Computed values

Task: estimate the r2SCAN result for Cs2UI6(10-10) surface [No. 164] (7.1 Å thick film).
Answer: ionization energy 5.1 eV

Q: What does HISS give for the (100) surface of Zn2SnSiAs4 [I-42m] (14.2 Å film)?
A: The ionization energy is 5.7 eV.

Task: estimate the PBEsol result for Mg2ZnO3(100) surface [No. 36] (9.8 Å thick film).
Answer: ionization energy 5.5 eV

Task: estimate the r²SCAN+D3(BJ)-ATM result for the (110) surface of Ag2SiAs2 [I-42d] (9.6 Å film).
Answer: ionization energy 5.2 eV

Q: What does r2SCAN give for the (10-10) surface of InSnBr3 [R-3] (8.9 Å film)?
A: The ionization energy is 5.6 eV.

Q: What does HISS give for MnPbTeO6(11-20) surface [No. 149] (5.1 Å thick film) (remark: not the ground state)?
A: The ionization energy is 8.1 eV.

Q: What does HSEsol give for Mo2RuTe4(010) surface [No. 2] (13.9 Å thick film)?
A: The ionization energy is 5.1 eV.

Q: What does HSE06 give for MgHgS2(010) surface [No. 33] (12.2 Å thick film)?
A: The ionization energy is 6.7 eV.

Q: What does LDA give for In3AlAs2Sb2(11-20) surface [No. 156] (6.6 Å thick film)?
A: The ionization energy is 5.2 eV.

Q: What does HSE06 give for In2B2As3Sb(010) surface [No. 8] (7.4 Å thick film)?
A: The ionization energy is 4.9 eV.

Task: estimate the PBEsol result for the (110) surface of Pb3SnSe3Te [P4mm] (15.7 Å film).
Answer: ionization energy 4.1 eV

Task: estimate the HSE06 result for the (10-10) surface of PdRhSe3 [R-3] (3.7 Å film).
Answer: ionization energy 5.3 eV